Crystal	Symmetry	System	Functional	Result
LaYPt2	#38	(001) biaxial strain, ε = -0.8%	MACE-MPA-0 (machine-learned potential)	atomic volume 23.9 Å^3/atom
Na2Ba2BiSb	#115	-	hybrid DFT (HSE06)	volumetric mass density 4.272 g cm⁻³; average nearest-neighbour interatomic distance 3.446 Å; cell parameter a 5.636 Å; length of lattice vector c 15.94 Å; mean bond length between the Na site and its 4 nearest neighbours 3.451 Å